Simulation summary

r²SCAN run on trigonal Nb₃WMn₈ in P3m1, no. 156, Cu atom occupying a Mn lattice site (site 2 of 4), 1 of 24 replaced (remark: doubtful: the cells may differ in a second way, such as a distortion that only some of them made, so their differences needn't come from the stated change) finished: energy of substitution = 0.09 eV
r²SCAN run on tetragonal Ti₃CuZn₂ in P4/mmm, no. 123, neutral Cu-on-Zn antisite defect, simulation box of 24 atoms finished: average outward breathing displacement of the defect's nearest neighbours = -0.013 Å, maximum change in position of a host atom = 0.022 Å
GGA-PBEsol run on monoclinic Cu₂SiS₃ in Cc, no. 9, (010) slab, film 11.0 angstroms in thickness finished: IP = 5.29 eV
TM run on CsCl-type VRu, W atom occupying a vanadium lattice site, 1 of 16 replaced finished: mean density of states in a window of roughly ±0.4 eV centred on E_F = 1.335 states/eV per atom
HSE run on orthorhombic Mn₃B₂O₆ in Pnnm, no. 58, As atom occupying an O lattice site (site 2 of 2), 1 of 24 replaced (remark: not the ground state) finished: energy of substitution = 6.42 eV
GGA-PBEsol run on rhombohedral CuO₂Br in R3̄m, no. 166, (112̄0) slab, film 6.3 angstroms in thickness finished: theoretical electronic band gap = 0.00 eV
MACE-MPA-0 (machine-learned potential) run on BaIn6Al2 in P4/mmm (remark: doubtful: it relaxed to a cell whose proportions differ from the given one's by over 8%) finished: volume = 27.2 A^3/atom
HSE run on BaSi2 in P4332, As substituting for Si, 1 in 16 finished: theoretical ε(lowest unoccupied) − ε(highest occupied) = 0.000 eV
rVV10 run on triclinic TiMoSeTe₃ in P1̄, no. 2, neutral Se vacancy defect, 24-atom simulation cell, with respect to the elemental phases finished: E_form = 2.16 eV
rev-vdW-DF2 run on tetragonal LaIr₂B₂C in I4/mmm, no. 139, (100) slab, film 7.7 angstroms in thickness (remark: doubtful: it includes the strain energy of another functional's geometry) finished: specific surface energy = 2.28 J m-2
r²SCAN+D3(BJ) run on monoclinic Y₃Sc₄InN₈ in Cm, no. 8, neutral Sc vacancy defect (site 1 of 4), 32-atom simulation cell, with respect to the elemental phases finished: E_form = 10.22 eV
r²SCAN run on cubic VWMoRu in F4̄3m, no. 216, Hf atom occupying a vanadium lattice site, 1 of 8 replaced finished: lattice parameter along the a axis = 6.186 Å, avg. dopant–NN distance (8 neighbors) = 2.729 Å, ΔV/V (per-atom volumes) = 1.439 %
GGA-PBEsol run on monoclinic Zr₂Ni₂Si₃ in P2₁/m, no. 11, Hf atom occupying a Zr lattice site (9-fold site), 1 of 8 replaced finished: energy of substitution = 0.41 eV
TASK run on triclinic InNH₅OF₄ in P1̄, no. 2, neutral H vacancy defect (site 2 of 5), simulation box of 24 atoms finished: net spin magnetic moment per cell = 0.999 μB, maximum local spin moment = 0.811 μB
RS-DDH run on monoclinic BaPtAs₂O₈ in C2/m, no. 12, Sn atom occupying an As lattice site, 1 of 6 replaced finished: theoretical ε(lowest unoccupied) − ε(highest occupied) = 2.347 eV, net spin magnetic moment per cell = 1 μB, maximum local spin moment = 0.553 μB
optB88-vdW run on V4WRu in Cmmm, (100) surface, 4.2 Å film (remark: doubtful: it includes the strain energy of another functional's geometry) finished: specific surface energy = 2.95 J m-2